Computed values

1. diamond cubic Si (Fd-3m), Al–Fe defect pair (Al_Si–Fe_i), charge 0, spin 3/2, about Cs symmetry, nucleus: Si with 4 Si at 2.35 to 2.39 Å and 1 Fe at 2.80 Å, 2.8 Å from the atom with the most spin: r²SCAN on HSE06 geometries (remark: the isotropic part lacks core polarization) isotropic hyperfine constant a(²⁹Si) -5.01 MHz, silicon-29 dipolar hyperfine coupling constant (A∥ − A_iso)/2 0.74 MHz